Computed values

Calculations on a (100)-oriented AlGa₂P₃ surface [Cmc2₁, No. 36] (5.8 Å film) with PBE0@PBE yield an ionization potential (IP) of 6.50 eV. Calculations on TiAg3 [Pm-3m] with LDA (VWN) yield a magnetic moment of 0.47 μ_B/atom. With PBE+D3(BJ), we obtain for a 2D sheet of Mo₂O₈Zr [P3̄m1, No. 164] (1 layer) an electron affinity of 5.54 eV. Calculations on C₂MoNb [P3̄m1, No. 164] with DFT-PBEsol yield an electronic density of states near the Fermi level (within about 0.4 eV) of 0.603 states/eV per atom. With DFT-PBE, we obtain for the (11-20) surface of CaAl2PbSi [P3m1] (4.3 Å film) a γ_surf of 0.55 J/m^2. Calculations on a (001)-oriented BiSeTh surface [P4/nmm, No. 129] (8.7 Å film) with DFT-r2SCAN yield an electronic density of states near the Fermi level (within about 0.2 eV) of 0.512 states/eV per atom. Calculations on the (110) surface of Cs2BrI [P4/mmm] (9.3 Å film) with HSE06@PBE yield an electron affinity of 1.28 eV. With DFT-PBEsol, we obtain for a (100)-oriented Ni₃Sn surface [Pmmn, No. 59] (4.2 Å film) a mean distance to the closest neighbouring atom of 2.484 Å, a separation of the film's two opposite outermost atomic planes of 2.586 Å and a minimum nearest-neighbour distance of 2.431 Å. With DFT-PBEsol, we obtain for the Sb_{Si} defect in Ge₄SiSn₃ [P4̄3m, No. 215] (1 in 4) an a of 6.023 Å, an average nearest-neighbor distance at the 4-coordinate dopant site of 2.707 Å and a ΔV_atom/V_atom of 2.720 %. With PBE+D3(BJ), we obtain for a 2D sheet of MoS₄W [Cm, No. 8] (2 layers) a mean distance to the closest neighbouring atom of 2.403 Å, a vertical height h between the lowest and highest atoms of 9.187 Å and an average spacing between neighboring layers of 6.046 Å. Calculations on MgBe3O4 [Cm] with MACE-MPA-0 (machine-learned potential) yield a mean atomic volume of 8.4 Å^3/atom. Calculations on the neutral Oᵢ defect in MoSi₆Ti₂ [C222, No. 21] (36-atom cell) with r2SCAN+rVV10 yield an electronic density of states near the Fermi level (within about 0.4 eV) of 0.293 states/eV per atom. With DFT-PBEsol, we obtain for the Ag_{Sr} defect in CdF₄Sr [R3̄m, No. 166] (1 in 4) an a of 3.991 Å, a lattice constant c of 18.66 Å, an average nearest-neighbor distance at the 8-coordinate dopant site of 2.406 Å and a ΔV_atom/V_atom of -0.914 %. Calculations on a (100)-oriented Ag₂GeSiTi₂ surface [Pmn2₁, No. 31] (5.7 Å film) with DFT-r2SCAN yield an E_vac − EF of 4.34 eV. With DFT-r2SCAN, we obtain for the Si_{Ga} defect in AlAs₃BGa [P3m1, No. 156] (1 in 9) a computed largest gap near EF of 0.638 eV and a computed HOMO-LUMO gap of 0.000 eV. With DFT-PBE, we obtain for a (010)-oriented Si₄TiV surface [Amm2, No. 38] (7.0 Å film) an electronic density of states near the Fermi level (within about 0.2 eV) of 0.545 states/eV per atom.